First-principles data

MoTiLiO4 (Cmcm) / r2SCAN+U shifted to the HSE06 gap / static refractive index n(0) 2.19 / optical permittivity ε_opt 4.79 / refractive index at 589 nm 2.30 / long-wavelength birefringence 0.132 / Δn(589 nm) 0.146 / Abbe number 12
CsTbS2 (P63/mmc) / r2SCAN+rVV10 shifted to the HSE06 gap / static refractive index n(0) 2.18 / optical permittivity ε_opt 4.75 / refractive index at 589 nm 2.28 / long-wavelength birefringence 0.055 / Δn(589 nm) 0.068 / Abbe number 16
CrMnLiO4 (Imma) / r2SCAN+U shifted to the HSE06 gap / static refractive index n(0) 2.21 / optical permittivity ε_opt 4.91 / refractive index at 589 nm 2.32 / long-wavelength birefringence 0.083 / Δn(589 nm) 0.107 / lowest photon energy with direct absorption coefficient α_dir ≥ 1 μm⁻¹ 3.13 eV
CuLuEuTe3 (Cmcm) / r2SCAN+rVV10 shifted to the HSE06 gap / static refractive index n(0) 2.95 / optical permittivity ε_opt 8.73 / refractive index at 589 nm 3.11 / long-wavelength birefringence 0.098 / Δn(589 nm) 0.060 / lowest photon energy with direct absorption coefficient α_dir ≥ 1 μm⁻¹ 1.24 eV